Calculated properties

GAM run on ordered SrRu2GeAs0.5P0.5 (Amm2) finished: density of states within about 0.4 eV of the Fermi level = 0.475 states/eV per atom, energy of mixing from SrRu2GeP and SrRu2GeAs in the I4mm structure = -1.524 meV/atom
DFT-LDA run on CaNi4O8 (R-3m), ε = -1.5% along [0001], all other strain components zero finished: density of states within about 0.4 eV of the Fermi level = 0.551 states/eV per atom, spin polarisation near the Fermi level = 26.08 %, largest spin moment on one atom = 1.228 μB